Computed values

| formula | case | theory | remark | energy of the initial state relative to the neutral passivated site alone and HF in the gas [eV] | energy of the transition state relative to the neutral passivated site alone and HF in the gas [eV] | energy of the final state relative to the neutral passivated site alone and HF in the gas [eV] | reaction energy from separated reactants to separated products [eV] |
|---|---|---|---|---|---|---|---|
| Si dangling bond with three Si back-bonds in the near-interface region of Si(001) covered by HfSiO4 | 0.5 Å into the Si from interface 2, the lower (001) face of Si against HfSiO4, total charge 0, reaction: Si-H + HF → Si-F + H2 | r²SCAN+rVV10 | one path at one site in one model; not checked against measurements | -0.48 | 0.96 | -0.98 | -1.02 |